The reaction [C6H4N3]* + HfCl4 → Cl* + [C6H4N3]HfCl3 at a full inhibitor layer of benzotriazole (bound by benzotriazole + OH* → C6H4N3* + H2O; 2.1 per nm²) on amorphous SiO2 with 4.1 OH per nm² (1.45 nm² cell) was studied in optB88-vdW//r2SCAN+rVV10 (remark: not checked against measurements; an unconfirmed saddle; one patch of a glass that a learned potential made; the slab has a lower form), where its ΔE‡ relative to the separated reactants equals 0.34 eV and its activation barrier from the adsorbed state equals 1.51 eV.